Calculated properties

SnAsSe2 in No. 11
functional: DFT (PBEsol)
mass density: 5.976 g/cm3
average distance from each atom to its closest neighbor: 2.546 angstrom
unit cell dimension a: 4.527 angstrom
b-axis lattice constant: 3.987 angstrom
cell parameter along the c axis: 10.84 angstrom
β (conventional cell): 92.35 degrees

TiOI2 in No. 160
functional: rev-vdW-DF2
mass density: 6.013 g/cm3
average distance from each atom to its closest neighbor: 2.544 angstrom
unit cell dimension a: 3.557 angstrom
cell parameter along the c axis: 24.02 angstrom
Ti-site bond length averaged over the 3 nearest neighbours: 2.054 angstrom

RbAgC2 in P42/mmc
functional: HSE06 hybrid DFT
mass density: 3.179 g/cm3
average distance from each atom to its closest neighbor: 1.971 angstrom
unit cell dimension a: 5.274 angstrom
Rb-site bond length averaged over the 8 nearest neighbours: 3.392 angstrom

Ag3CuAl4Te8 in No. 81
functional: r2SCAN meta-GGA
mass density: 5.275 g/cm3
average distance from each atom to its closest neighbor: 2.657 angstrom
unit cell dimension a: 6.273 angstrom
cell parameter along the c axis: 12.13 angstrom
Al-site bond length averaged over the 4 nearest neighbours: 2.637 angstrom

CaNi2Sb2 in No. 129
functional: r2SCAN meta-GGA
mass density: 6.748 g/cm3
average distance from each atom to its closest neighbor: 2.673 angstrom
unit cell dimension a: 4.417 angstrom
cell parameter along the c axis: 10.12 angstrom
min. NN distance for Ni: 2.498 angstrom

C13H17F2N5O2Pt in No. 2
functional: rVV10
mass density: 2.246 g/cm3
average distance from each atom to its closest neighbor: 1.185 angstrom
unit cell dimension a: 6.530 angstrom
b-axis lattice constant: 11.37 angstrom
cell parameter along the c axis: 11.93 angstrom
average distance from the F site to its first coordination shell: 1.949 angstrom

Ru3GaGe2 in No. 191, P6/mmm configuration, 30% heteroatomic pairs
functional: r2SCAN meta-GGA
mass density: 8.612 g/cm3
average distance from each atom to its closest neighbor: 2.545 angstrom
unit cell dimension a: 5.345 angstrom
cell parameter along the c axis: 8.076 angstrom

lutetium dodecaboride in No. 225
functional: r2SCAN meta-GGA
mass density: 4.909 g/cm3
average distance from each atom to its closest neighbor: 1.784 angstrom
unit cell dimension a: 7.442 angstrom
Lu-site bond length averaged over the 24 nearest neighbours: 2.766 angstrom
measured: density 4.868 g/cm³ (UB12 type, powder, X-ray density), a = 7.464 Å (UB12 type)

AlGa5N5As in P-6m2
functional: r2SCAN+D3(BJ)
mass density: 5.125 g/cm3
average distance from each atom to its closest neighbor: 1.978 angstrom
unit cell dimension a: 3.426 angstrom
cell parameter along the c axis: 16.60 angstrom
Ga-site bond length averaged over the 3 nearest neighbours: 1.978 angstrom

ZrNiSi in P63mc
functional: r2SCAN meta-GGA
mass density: 6.476 g/cm3
average distance from each atom to its closest neighbor: 2.457 angstrom
unit cell dimension a: 4.016 angstrom
cell parameter along the c axis: 6.537 angstrom
Ni-site bond length averaged over the 7 nearest neighbours: 2.522 angstrom

Cu3W13 in No. 38
functional: r2SCAN meta-GGA
mass density: 17.52 g/cm3
average distance from each atom to its closest neighbor: 2.671 angstrom
unit cell dimension a: 6.327 angstrom
b-axis lattice constant: 8.784 angstrom
cell parameter along the c axis: 8.801 angstrom
average distance from the W site to its first coordination shell: 2.832 angstrom

rutile germanium(IV) oxide
functional: HSE06 hybrid DFT
mass density: 6.247 g/cm3
average distance from each atom to its closest neighbor: 1.872 angstrom
unit cell dimension a: 4.409 angstrom
cell parameter along the c axis: 2.862 angstrom
min. NN distance for Ge: 1.872 angstrom
measured: density 6.239 g/cm³ (α, tetragonal, 293 K), a = 4.395, c = 2.852 Å (argutite (tetragonal))

C24H14N2O2Te2 in No. 14
functional: HSE06+D3
mass density: 2.078 g/cm3
average distance from each atom to its closest neighbor: 1.200 angstrom
unit cell dimension a: 6.631 angstrom
cell parameter along the c axis: 31.55 angstrom
β (conventional cell): 92.43 degrees
Te-site bond length averaged over the 2 nearest neighbours: 2.057 angstrom

AlMo5 in No. 65
functional: r2SCAN meta-GGA
mass density: 9.070 g/cm3
average distance from each atom to its closest neighbor: 2.678 angstrom
unit cell dimension a: 4.428 angstrom
b-axis lattice constant: 9.399 angstrom
cell parameter along the c axis: 4.458 angstrom
Al-site bond length averaged over the 8 nearest neighbours: 2.751 angstrom

HfTiAsB in P63mc
functional: r2SCAN meta-GGA
mass density: 8.338 g/cm3
average distance from each atom to its closest neighbor: 2.408 angstrom
unit cell dimension a: 3.434 angstrom
cell parameter along the c axis: 12.17 angstrom
B-site bond length averaged over the 6 nearest neighbours: 2.353 angstrom

MgCdS2 in No. 156
functional: HSE06 hybrid DFT
mass density: 3.461 g/cm3
average distance from each atom to its closest neighbor: 2.479 angstrom
unit cell dimension a: 4.098 angstrom
cell parameter along the c axis: 6.626 angstrom
Cd-site bond length averaged over the 4 nearest neighbours: 2.534 angstrom

As3Al5N7P in P3m1
functional: r2SCAN meta-GGA
mass density: 3.535 g/cm3
average distance from each atom to its closest neighbor: 1.944 angstrom
unit cell dimension a: 3.175 angstrom
cell parameter along the c axis: 26.30 angstrom
average distance from the As site to its first coordination shell: 2.319 angstrom

MoMnPt4Al2 in P4mm
functional: DFT (PBEsol)
mass density: 14.10 g/cm3
average distance from each atom to its closest neighbor: 2.696 angstrom
unit cell dimension a: 3.923 angstrom
cell parameter along the c axis: 7.540 angstrom
Mo-site bond length averaged over the 12 nearest neighbours: 2.769 angstrom

Y2HfScZn12 in P-6m2
functional: r2SCAN meta-GGA
mass density: 7.230 g/cm3
average distance from each atom to its closest neighbor: 2.732 angstrom
unit cell dimension a: 6.023 angstrom
cell parameter along the c axis: 8.668 angstrom
Sc-site bond length averaged over the 12 nearest neighbours: 2.935 angstrom

CsKGa2Pb2 in P4mm
functional: r2SCAN meta-GGA
mass density: 5.679 g/cm3
average distance from each atom to its closest neighbor: 3.164 angstrom
unit cell dimension a: 4.771 angstrom
cell parameter along the c axis: 9.325 angstrom
Ga-site bond length averaged over the 4 nearest neighbours: 2.942 angstrom

Nb4C5 in I4/m
functional: r2SCAN meta-GGA
mass density: 6.541 g/cm3
average distance from each atom to its closest neighbor: 2.153 angstrom
unit cell dimension a: 7.066 angstrom
cell parameter along the c axis: 4.390 angstrom
average distance from the C site to its first coordination shell: 2.211 angstrom

NbV2Sn6 in No. 21
functional: r2SCAN meta-GGA
mass density: 8.229 g/cm3
average distance from each atom to its closest neighbor: 2.903 angstrom
unit cell dimension a: 5.331 angstrom
b-axis lattice constant: 9.200 angstrom
cell parameter along the c axis: 7.464 angstrom
average distance from the Sn site to its first coordination shell: 3.146 angstrom

Sn7Si in No. 8
functional: r2SCAN meta-GGA
mass density: 5.380 g/cm3
average distance from each atom to its closest neighbor: 2.728 angstrom
unit cell dimension a: 16.86 angstrom
b-axis lattice constant: 4.525 angstrom
cell parameter along the c axis: 7.848 angstrom
β (conventional cell): 117.6 degrees

Na3Zn in No. 225
functional: DFT (PBEsol)
mass density: 2.055 g/cm3
average distance from each atom to its closest neighbor: 3.279 angstrom
unit cell dimension a: 7.573 angstrom
Na-site bond length averaged over the 8 nearest neighbours: 3.279 angstrom

Mn5FeAu2N2 in No. 139
functional: r2SCAN meta-GGA
mass density: 9.761 g/cm3
average distance from each atom to its closest neighbor: 2.160 angstrom
unit cell dimension a: 5.679 angstrom
cell parameter along the c axis: 7.939 angstrom
Mn-site bond length averaged over the 2 nearest neighbours: 2.002 angstrom

La2PdCu in No. 123
functional: r2SCAN meta-GGA
mass density: 7.596 g/cm3
average distance from each atom to its closest neighbor: 3.164 angstrom
unit cell dimension a: 3.677 angstrom
cell parameter along the c axis: 7.239 angstrom
La-site bond length averaged over the 8 nearest neighbours: 3.168 angstrom

Au3PO4 in No. 215
functional: r2SCAN meta-GGA
mass density: 9.682 g/cm3
average distance from each atom to its closest neighbor: 1.856 angstrom
unit cell dimension a: 4.900 angstrom
Au-site bond length averaged over the 4 nearest neighbours: 2.378 angstrom

NbRhPtPd in No. 99
functional: r2SCAN meta-GGA
mass density: 13.43 g/cm3
average distance from each atom to its closest neighbor: 2.757 angstrom
unit cell dimension a: 2.794 angstrom
cell parameter along the c axis: 7.878 angstrom
Nb-site bond length averaged over the 12 nearest neighbours: 2.773 angstrom

C14H10As4 in P-1
functional: r2SCAN+D3(BJ)
mass density: 2.314 g/cm3
average distance from each atom to its closest neighbor: 1.246 angstrom
unit cell dimension a: 7.100 angstrom
b-axis lattice constant: 7.104 angstrom
cell parameter along the c axis: 8.255 angstrom
As-site bond length averaged over the 2 nearest neighbours: 2.183 angstrom

MnCo2Zn in Fm-3m
functional: r2SCAN meta-GGA
mass density: 8.375 g/cm3
average distance from each atom to its closest neighbor: 2.485 angstrom
unit cell dimension a: 5.738 angstrom
Zn-site bond length averaged over the 8 nearest neighbours: 2.485 angstrom

InAlNSb in No. 26
functional: r2SCAN meta-GGA
mass density: 5.653 g/cm3
average distance from each atom to its closest neighbor: 2.182 angstrom
unit cell dimension a: 3.243 angstrom
b-axis lattice constant: 7.193 angstrom
cell parameter along the c axis: 6.991 angstrom
N-site bond length averaged over the 4 nearest neighbours: 2.077 angstrom

Zr2MoSi2 in C2/m
functional: r2SCAN meta-GGA
mass density: 6.342 g/cm3
average distance from each atom to its closest neighbor: 2.547 angstrom
unit cell dimension a: 11.01 angstrom
b-axis lattice constant: 3.660 angstrom
cell parameter along the c axis: 9.927 angstrom
β (conventional cell): 118.8 degrees